Compound & Space group & System & Method & Result & experiment \\
\hline
Zr₂N & No. 136 & at a pressure of 4 GPa & r2SCAN meta-GGA & density 6.873 g/cm³; mean distance to the nearest neighbour 2.251 Å; mean distance from the Zr site to its 3 nearest neighbours 2.256 Å & - \\
gallium mononitride & No. 194 & - & r2SCAN+rVV10 & density 4.580 g/cm³; mean distance to the nearest neighbour 1.839 Å; lattice constant a 3.186 Å; lattice constant c 6.908 Å; mean distance from the Ga site to its 3 nearest neighbours 1.839 Å & GaN (wurtzite, P63mc): density = 6.1 g/cm³ (300 K) \\